formula, symmetry, case, method, remark, result
additional nickel atom in the amorphous MgAl2O4 matrix, -, "charge 0 e, most stable site in each amorphous cell, cell-averaged", DD-PBE0 on r2SCAN geometries, not checked against measurements; a learned potential made the glass; an electronic state is unsure, solution energy (against a free Ni atom) -0.76 eV
lone cadmium atom on a free-standing one-layer 1T-TiS2 membrane with one missing S atom in the top face, -, "adsorption from the upper side, 47 sheet atoms per supercell", r2SCAN+rVV10, -, work function (on the atom's side) 5.36 eV
amorphous HfO2 on monolayer MoS2, -, "O dangling bond (backed by two Hf) (charge -1; 1.2 Å into the amorphous HfO2 from the interface; nearest its centre are O at 0.0 Å, Hf at 2.0 Å and Hf at 2.0 Å) in a stack", PBEsol on HSE06+D3(BJ) geometries, atoms' shifts narrowly missed their lab check; one small model of the interface, initial-state O 1s binding-energy shift caused by the defect (one atom 2.8 Å from the defect's centre) -0.29 eV; initial-state S 2p binding-energy shift caused by the defect (one atom 3.0 Å from the defect's centre) -0.29 eV; initial-state O 1s binding-energy shift caused by the defect (one atom 3.1 Å from the defect's centre) -0.26 eV; initial-state O 1s binding-energy shift caused by the defect (one atom 3.2 Å from the defect's centre) -0.25 eV; initial-state S 2p binding-energy shift caused by the defect (one atom 3.5 Å from the defect's centre) -0.18 eV; initial-state S 2p binding-energy shift caused by the defect (one atom 3.6 Å from the defect's centre) -0.15 eV
first intermediate in the aqueous oxidation of the Si-Si bond of Si(OH)3-Si(SiH3)(GeH3)2 (a cluster model of SiGe) by peracetic acid, -, "3 further explicit waters, etchant at 1 mol/L, multistep oxidation; at this point: adduct", B3LYP-D4/C-PCM, -, Si-Si distance (bond to the leaving group) 2.374 Å
InGaZnO4, P2/m, "Li on Zn's site next to Sn on Ga's site, with its cations ordered, net spin 1 μB at charge +1 and 0 μB at charge 0", DD-r2SCAN, such values missed their lab check, "effective phonon energy (charge +1, along the +1/0 configuration coordinate) 29 meV; relaxation energy (charge 0, from the geometry of charge +1) 1.36 eV; Huang Rhys factor (charge 0, from the geometry of charge +1) 37; effective phonon energy (charge 0, along the +1/0 configuration coordinate) 33 meV; emission width at 0 K (electron capture at charge +1) 0.54 eV"
"H-covered Si(001)-2×1, strained by +3.0% in its plane", -, "neutral N atom on Si's site, 2.51 nm² cell", RPBE//r2SCAN+rVV10, r2SCAN+rVV10 missed its lab check, "segregation energy from the ninth atomic layer to the top atomic layer, with that site's H gone to the gas as ½ H2 (negative if favourable) -1.39 eV"
initially bare Si(111)-(2×2) adatom–rest-atom surface after adsorption of 7.8 HF per nm², -, "removal of one surface atom as SiF4(g), simulation cell with a 1.53 nm² cross-section parallel to the surface", rev-vdW-DF2//r2SCAN+rVV10, "not checked against measurements; a rebuilt layer, which a real surface needn't reach; an upper bound", "removal energy (at the easiest site found, with any ligands taken from the surface) 1.08 eV"
aluminum nitride, -, "Y on the Al site neighboring Hf on the Al site, lowest formation energy configuration for each q", DD-r2SCAN, not checked against measurements, lowest principal value of the elastic dipole (positive if it expands the crystal) (charge 0) 26.9 eV; middle principal value of the elastic dipole (positive if it expands the crystal) (charge 0) 31.8 eV; highest principal value of the elastic dipole (positive if it expands the crystal) (charge 0) 34.2 eV